Computed values

A Ga atom (with a share of the trapped electrons; neighbours O at 1.85, 1.96 and 2.06 Å; nearest metal Zn at 2.41 Å; 1.71 Å from the defect) at an O vacancy (charge 0; the missing O was bonded to 2 Ga and 1 Zn; nearest metals Ga at 1.7 Å, Ga at 1.8 Å, Zn at 1.9 Å, Zn at 2.9 Å and Zn at 3.6 Å) in low-density a-InGaZnO4 model with ρ = 5.24 g·cm⁻³ was studied in r²SCAN (remark: not checked against measurements; a learned potential made the glass; with the core hole its sign may differ), where its Ga 1s BE shift (initial state only) vs. mean Ga BE of the defect-free film equals 0.03 eV and its Ga 1s binding energy shift in the initial-state approximation, relative to the same atom without the defect equals -0.03 eV.